hexagonal lanthanum disilicide [P6/mmm] / PBE / volume 22 Å³ per atom
tetragonal GaAl2Sb3 [I-4m2] / PBE / volume 30 Å³ per atom